Formula  Case  Method  Remark  ¹⁷O C_Q [MHz]
amorphous InGaZnO4 with a low mass density of 4.75 g cm⁻³  O atom (bonded to 1 In, 1 Ga and 1 Zn; 3.03 Å from the defect) at interstitial H (charge -1; as H on metal; nearest metals Ga at 1.6 Å, In at 2.6 Å, Zn at 2.7 Å, In at 3.4 Å and Ga at 3.6 Å)  HSE06 on r²SCAN geometries  such values missed their lab check; a learned potential made the glass; usually not the lowest form at this charge  5.21